Simulation summary

## (01$\bar{1}$) triclinic In$_2$SiS$_3$ surface [P$\bar{1}$]
r²SCAN+rVV10 results
specific surface energy: 0.2 J/m²

## Ti6N7 [Cm], (20-1) surface
r²SCAN results
specific surface energy: 1.6 J/m²